SG4 run on orthorhombic ReSn₄Ta₃W₄ in Amm2, No. 38 finished: density of states within about 0.4 eV of the Fermi level = 0.554 states/eV per atom
OFR2 run on Nb3HfSi2Sn2 in P-6m2 finished: density of states within about 0.4 eV of the Fermi level = 0.492 states/eV per atom
DFT (PBEsol) run on rhombohedral AsIn₂Sb in R3m, No. 160 finished: volume = 31.4 Å³ per atom
PET-OMAD-S (machine-learned potential) run on trigonal Cl₆HgKTl in P312, No. 149 finished: elastic constant C44 = 4.72 GPa, Poisson's ratio (Hill average) = 0.399, longitudinal speed of sound in a polycrystal = 2.139 km/s, transverse speed of sound in a polycrystal = 0.878 km/s, elastic Debye temperature = 94.95 K